Computed values

C4H7CuNO5 (space group P21/c) | r²SCAN+rVV10 | elastic constant (C11) 38.0 GPa | elastic constant (C12) 15.4 GPa | elastic constant (C13) 23.7 GPa | elastic constant (C22) 47.7 GPa | elastic constant (C23) 6.8 GPa | elastic constant (C33) 40.4 GPa
NiAuBi2 (space group P-3m1) | r²SCAN | interband ε2 (3 eV) 14 | interband ε2 (5 eV) 6.0
hexagonal Cu$_3$Si (tricopper silicide) (space group P6$_3$/mmc, #194) | r²SCAN | formation energy -0.02 eV per atom; vs experiment: Cu3Si (phase not stated): formation enthalpy -13.6 kJ/mol, or -0.0352 eV/atom
Rb3Ce3HfS8 (space group R-3m) | r²SCAN+rVV10 | electron mass (in the ab plane) 0.65 m_e | electron mass (along c) 1.7 m_e
Y5MgAg4 (space group P4/mmm) | r²SCAN | plasma frequency 4.10 eV | rms Fermi velocity 4.74 ×10⁵ m/s | resistivity times mean free path 14.7 ×10⁻¹⁶ Ω m² | lowest plasma frequency 3.71 eV | highest plasma frequency 4.28 eV | resistivity times mean free path along best axis 13.9 ×10⁻¹⁶ Ω m²
rhombohedral intermetallic Cs$_2$Rb$_2$ZnBi$_2$ (space group R$\bar{3}$m, #166) | r²SCAN+rVV10 | mean Bader basin volume (Cs) 46.5 Å³ | mean Bader basin volume (Rb) 36.6 Å³ | mean Bader basin volume (Zn) 33.6 Å³ | mean Bader basin volume (Bi) 70.6 Å³
orthorhombic intermetallic BaIrAl (space group Pnma, #62) | r²SCAN | states at the Fermi level 0.48 per eV per atom
RbTlSO4 (space group Cmcm) | r²SCAN | field gradient Vzz (S) -0.78 ×10²¹ V/m² | field gradient's asymmetry (S) 0.87 | quadrupole coupling size (S) 1.31 MHz | highest NQR line (S) 0.732 MHz